{"formula": "SrYAgSeS2", "sg": "Cmcm", "case": "mobile electrons", "xc": "r2SCAN with spin–orbit coupling", "600 K Seebeck coefficient when doped to 1e+18 carriers per cubic centimeter [μV K⁻¹]": -586, "600 K Seebeck coefficient when doped to 1e+19 carriers per cubic centimeter [μV K⁻¹]": -389, "600 K Seebeck coefficient when doped to 1e+20 carriers per cubic centimeter [μV K⁻¹]": -201, "600 K Seebeck coefficient when doped to 1e+21 carriers per cubic centimeter [μV K⁻¹]": -67}